orthorhombic Mg₂Pd₂Al (No. 71), uniaxially strained by +0.5% along [001] by r2SCAN → maximum first-shell Al–neighbour separation r_max 2.460 Å, average strain perpendicular to the loading direction -0.104 %
InAl2GaBAs5 (Cm), +3% biaxial strain in the (001) plane by HSE06 → maximum first-shell Al–neighbour separation r_max 2.533 Å, lattice strain perpendicular to the (001) planes -2.370 %
orthorhombic ordered Sc₀.₂₅Ga₀.₂₅Al₀.₅N (No. 65), (100) plane strained biaxially by -1% by r2SCAN → maximum first-shell Al–neighbour separation r_max 2.109 Å, lattice strain perpendicular to the (100) planes 0.472 %
orthorhombic Sc₂Ru₂Al (No. 71), (001) plane strained biaxially by -0.8% by r2SCAN → maximum first-shell Al–neighbour separation r_max 2.520 Å, lattice strain perpendicular to the (001) planes 0.813 %
orthorhombic ordered In₀.₅Al₀.₅As₀.₅Sb₀.₅ (No. 25) by r2SCAN → maximum first-shell Al–neighbour separation r_max 2.656 Å
InGa2AlSb2As2 (Cm), -2% uniaxial strain along [001] by HSE06 → maximum first-shell Al–neighbour separation r_max 2.654 Å, average strain perpendicular to the loading direction 0.504 %
orthorhombic ordered Ga₀.₇₅Al₀.₂₅P₀.₂₅As₀.₇₅ (No. 25), (001) plane strained biaxially by +1.5% by r2SCAN → maximum first-shell Al–neighbour separation r_max 2.462 Å, lattice strain perpendicular to the (001) planes -1.342 %
orthorhombic Ta₂AlCo₅ (No. 21), uniaxially strained by -1.2% along [100] by r2SCAN → maximum first-shell Al–neighbour separation r_max 2.758 Å, average strain perpendicular to the loading direction 0.269 %
monoclinic ordered AgAlSe₁.₅Te₀.₅ (No. 5), (001) plane strained biaxially by -3% by r2SCAN → maximum first-shell Al–neighbour separation r_max 2.605 Å, lattice strain perpendicular to the (001) planes 3.330 %
InAlPSb (Pmm2), at 0.5 GPa by r2SCAN → maximum first-shell Al–neighbour separation r_max 2.633 Å, volumetric strain -0.796 %
orthorhombic Ga₅AlN₆ (No. 65) by r2SCAN → maximum first-shell Al–neighbour separation r_max 2.095 Å
orthorhombic GaAl₂As₃ (No. 44), under 3 GPa by r2SCAN → maximum first-shell Al–neighbour separation r_max 2.427 Å, volumetric strain -3.631 %
AlPS3Se (P1), +0.8% biaxial strain in the (001) plane by r2SCAN → maximum first-shell Al–neighbour separation r_max 2.399 Å, lattice strain perpendicular to the (001) planes -0.890 %
monoclinic ordered Pd₂In₀.₅Ga₀.₅Al₂ (No. 12), under 6 GPa by r2SCAN → maximum first-shell Al–neighbour separation r_max 3.094 Å, volumetric strain -3.994 %
orthorhombic TiNbGaAl (No. 47), (100) plane strained biaxially by +2% by r2SCAN → maximum first-shell Al–neighbour separation r_max 2.918 Å, lattice strain perpendicular to the (100) planes -2.995 %
orthorhombic Co₂PtNiAlSi (No. 24), (100) plane strained biaxially by -1.5% by r2SCAN → maximum first-shell Al–neighbour separation r_max 2.427 Å, lattice strain perpendicular to the (100) planes 1.551 %